First-principles data

MnW3 [Cmmm] by r²SCAN+rVV10 => formation energy 0.09 eV per atom
Al5Rh2Ru3 [P2/m] by DFT-PBEsol => formation energy -0.84 eV per atom
As4CdGa2Si [I-42m] by DFT-HSE06 => formation energy -0.33 eV per atom
Fe5Si [Cmmm] by TM (remark: doubtful: it includes the strain energy of another functional's geometry) => formation energy -0.20 eV per atom
Hf4Ti4BiAsSb2 [Amm2] by DFT-PBEsol => formation energy -0.54 eV per atom
SnGe6C [R3m] by DFT-PBEsol => formation energy 0.26 eV per atom
Ag2LaSn2Sr [P-3m1] by MS-PBEl => formation energy -0.64 eV per atom
KSeBiS [Cm] by MACE-MPA-0 (machine-learned potential) => formation energy -0.75 eV per atom
NPtV3 [Pm-3m] by DFT (LDA) => formation energy -0.97 eV per atom
Li2BiIO6 [Fm-3m] by DFT-PBEsol (remark: doubtful: two programs disagree under PBEsol) => formation energy -1.00 eV per atom
F4N2V [P-1] by RPA@r²SCAN (remark: doubtful: it includes the strain energy of another functional's geometry) => formation energy -1.99 eV per atom
Zr3TiN4 [Pmm2] by r²SCAN+D3(BJ)-ATM => formation energy -1.89 eV per atom
Sc3Ir2Sn3 [P-62m] by DFT-PBEsol => formation energy -0.80 eV per atom
In2N4SiZn [Pm] by MACE-MPA-0 (machine-learned potential) => formation energy -0.24 eV per atom
YPt2B2C [I4/mmm] by MS2 => formation energy -0.62 eV per atom
ScTiSnN [P63mc] by DFT-HSE06 (remark: doubtful: it includes the strain energy of another functional's geometry) => formation energy -1.23 eV per atom